First-principles data

| Compound | Space group | Functional | Result |
|---|---|---|---|
| NiTe$_2$ | No. 62 | r2SCAN | transport spin polarisation P$_t$ (negative for minority spin) 0.00 %; smallest principal value of the plasma frequency tensor 3.68 eV; largest principal plasma frequency 4.07 eV; resistivity–mean free path product 18.0 10⁻¹⁶ Ω m²; best-axis resistivity scaling figure of merit ρ$_0$ × λ 16.3 10⁻¹⁶ Ω m²; resistivity times electron mean free path along the axis where the product is largest 19.4 10⁻¹⁶ Ω m² |
| Al$_5$Si$_3$ | No. 51 | r2SCAN | transport spin polarisation P$_t$ (negative for minority spin) 0.00 %; smallest principal value of the plasma frequency tensor 0.52 eV; largest principal plasma frequency 7.57 eV; resistivity–mean free path product 15.1 10⁻¹⁶ Ω m²; best-axis resistivity scaling figure of merit ρ$_0$ × λ 9.5 10⁻¹⁶ Ω m²; resistivity times electron mean free path along the axis where the product is largest 966.7 10⁻¹⁶ Ω m² |
| InNb$_2$O$_4$F$_2$ | No. 141 | r2SCAN | transport spin polarisation P$_t$ (negative for minority spin) 100 %; smallest principal value of the plasma frequency tensor 1.40 eV; largest principal plasma frequency 2.04 eV; resistivity–mean free path product 48.8 10⁻¹⁶ Ω m²; best-axis resistivity scaling figure of merit ρ$_0$ × λ 36.1 10⁻¹⁶ Ω m²; resistivity times electron mean free path along the axis where the product is largest 59.2 10⁻¹⁶ Ω m² |
| PtTe2 | P-3m1 | r2SCAN | transport spin polarisation P$_t$ (negative for minority spin) 0.00 %; smallest principal value of the plasma frequency tensor 4.12 eV; largest principal plasma frequency 4.41 eV; resistivity–mean free path product 18.7 10⁻¹⁶ Ω m²; best-axis resistivity scaling figure of merit ρ$_0$ × λ 18.6 10⁻¹⁶ Ω m²; resistivity times electron mean free path along the axis where the product is largest 19.1 10⁻¹⁶ Ω m² |
| NaGa$_2$As$_2$ | No. 166 | r2SCAN | transport spin polarisation P$_t$ (negative for minority spin) 0.00 %; smallest principal value of the plasma frequency tensor 1.16 eV; largest principal plasma frequency 2.91 eV; resistivity–mean free path product 43.9 10⁻¹⁶ Ω m²; best-axis resistivity scaling figure of merit ρ$_0$ × λ 32.0 10⁻¹⁶ Ω m²; resistivity times electron mean free path along the axis where the product is largest 173.9 10⁻¹⁶ Ω m² |
| In5F12 | Im-3 | r²SCAN+rVV10 | transport spin polarisation P$_t$ (negative for minority spin) 0.00 %; root-mean-square band velocity at E$_F$ 5.08 10⁵ m/s; smallest principal value of the plasma frequency tensor 2.11 eV; resistivity–mean free path product 56.3 10⁻¹⁶ Ω m²; best-axis resistivity scaling figure of merit ρ$_0$ × λ 56.3 10⁻¹⁶ Ω m²; resistivity times electron mean free path along the axis where the product is largest 56.3 10⁻¹⁶ Ω m² |
| TlAs$_2$O$_6$ | No. 162 | r²SCAN+rVV10 | transport spin polarisation P$_t$ (negative for minority spin) 0.00 %; root-mean-square band velocity at E$_F$ 4.04 10⁵ m/s; smallest principal value of the plasma frequency tensor 2.42 eV; resistivity–mean free path product 25.6 10⁻¹⁶ Ω m²; best-axis resistivity scaling figure of merit ρ$_0$ × λ 17.6 10⁻¹⁶ Ω m²; resistivity times electron mean free path along the axis where the product is largest 33.0 10⁻¹⁶ Ω m² |
| RbPd5Sb3 | Cmcm | r2SCAN | transport spin polarisation P$_t$ (negative for minority spin) 0.00 %; smallest principal value of the plasma frequency tensor 2.46 eV; largest principal plasma frequency 3.39 eV; resistivity–mean free path product 26.2 10⁻¹⁶ Ω m²; best-axis resistivity scaling figure of merit ρ$_0$ × λ 19.8 10⁻¹⁶ Ω m²; resistivity times electron mean free path along the axis where the product is largest 32.8 10⁻¹⁶ Ω m² |
| filled skutterudite LaRu$_4$P$_{12}$ | - | r2SCAN | transport spin polarisation P$_t$ (negative for minority spin) 0.00 %; smallest principal value of the plasma frequency tensor 1.55 eV; largest principal plasma frequency 1.55 eV; resistivity–mean free path product 50.9 10⁻¹⁶ Ω m²; best-axis resistivity scaling figure of merit ρ$_0$ × λ 50.9 10⁻¹⁶ Ω m²; resistivity times electron mean free path along the axis where the product is largest 50.9 10⁻¹⁶ Ω m² |
| Hf$_2$Sb$_3$ | No. 129 | r²SCAN+rVV10 | transport spin polarisation P$_t$ (negative for minority spin) 0.00 %; root-mean-square band velocity at E$_F$ 6.25 10⁵ m/s; smallest principal value of the plasma frequency tensor 1.13 eV; resistivity–mean free path product 24.7 10⁻¹⁶ Ω m²; best-axis resistivity scaling figure of merit ρ$_0$ × λ 17.3 10⁻¹⁶ Ω m²; resistivity times electron mean free path along the axis where the product is largest 175.4 10⁻¹⁶ Ω m² |
| WTe$_2$I | No. 59 | r²SCAN+rVV10 | transport spin polarisation P$_t$ (negative for minority spin) 0.00 %; root-mean-square band velocity at E$_F$ 6.59 10⁵ m/s; smallest principal value of the plasma frequency tensor 0.59 eV; resistivity–mean free path product 29.7 10⁻¹⁶ Ω m²; best-axis resistivity scaling figure of merit ρ$_0$ × λ 16.5 10⁻¹⁶ Ω m²; resistivity times electron mean free path along the axis where the product is largest 277.5 10⁻¹⁶ Ω m² |
| Ge4O3F9 | R3 | r²SCAN+rVV10 | transport spin polarisation P$_t$ (negative for minority spin) -56 %; root-mean-square band velocity at E$_F$ 1.50 10⁵ m/s; smallest principal value of the plasma frequency tensor 0.28 eV; a-axis plasma energy ħω_p 0.28 eV; b-axis plasma energy ħω_p 0.28 eV; c-axis plasma frequency 0.28 eV |
| Sc$_3$TiN$_4$ | No. 221 | r2SCAN | transport spin polarisation P$_t$ (negative for minority spin) 0.00 %; smallest principal value of the plasma frequency tensor 4.40 eV; largest principal plasma frequency 4.40 eV; resistivity–mean free path product 17.8 10⁻¹⁶ Ω m²; best-axis resistivity scaling figure of merit ρ$_0$ × λ 17.8 10⁻¹⁶ Ω m²; resistivity times electron mean free path along the axis where the product is largest 17.8 10⁻¹⁶ Ω m² |
| YTiN2 | R-3m | r2SCAN | transport spin polarisation P$_t$ (negative for minority spin) 0.00 %; smallest principal value of the plasma frequency tensor 5.12 eV; largest principal plasma frequency 5.64 eV; resistivity–mean free path product 11.3 10⁻¹⁶ Ω m²; best-axis resistivity scaling figure of merit ρ$_0$ × λ 9.8 10⁻¹⁶ Ω m²; resistivity times electron mean free path along the axis where the product is largest 12.1 10⁻¹⁶ Ω m² |
| YHf | No. 129 | r²SCAN+D4 | transport spin polarisation P$_t$ (negative for minority spin) 0.00 %; root-mean-square band velocity at E$_F$ 2.82 10⁵ m/s; a-axis plasma energy ħω_p 3.45 eV; b-axis plasma energy ħω_p 3.45 eV; c-axis plasma frequency 3.32 eV; smallest principal value of the plasma frequency tensor 3.32 eV |
| Ca$_6$PdSi$_2$ | No. 189 | r²SCAN+rVV10 | transport spin polarisation P$_t$ (negative for minority spin) 20 %; root-mean-square band velocity at E$_F$ 1.67 10⁵ m/s; smallest principal value of the plasma frequency tensor 1.18 eV; resistivity–mean free path product 41.8 10⁻¹⁶ Ω m²; best-axis resistivity scaling figure of merit ρ$_0$ × λ 32.7 10⁻¹⁶ Ω m²; resistivity times electron mean free path along the axis where the product is largest 48.6 10⁻¹⁶ Ω m² |